Calculated properties

| compound | space group | case | theory | result |
|---|---|---|---|---|
| hexagonal YAgSi | P-62m, hexagonal | - | SCAN | density of electronic states g(E) within roughly 0.2 eV on either side of the Fermi level 0.134 states/eV per atom |
| UBC | Cmcm | +0.8% biaxial strain in the (001) plane | PBEsol | density of electronic states g(E) within roughly 0.2 eV on either side of the Fermi level 1.155 states/eV per atom; E_strained − E_unstrained 2.292 meV per atom; average of the two in-plane principal stresses (tension taken as positive) 3.704 GPa |